Calculated properties

With HSE06//r2SCAN+rVV10, we obtain for restructured a-Al2O3 with OH groups after adsorption of 3.6 HF molecules per nm² (1.11 nm² cell) (remark: a rebuilt layer, which a real surface needn't reach; one patch of a glass that a learned potential made) a vacuum-level shift ΔE_vac from the unmodified surface, with the slab-interior potential as reference of 0.88 eV. With rev-vdW-DF2//r2SCAN+rVV10, we obtain for H/GaN(10-10) with 8.1 H atoms nm⁻² adsorbed on the originally clean surface (0.99 nm² cell) a vacuum-level shift ΔE_vac from the unmodified surface, with the slab-interior potential as reference of -0.14 eV.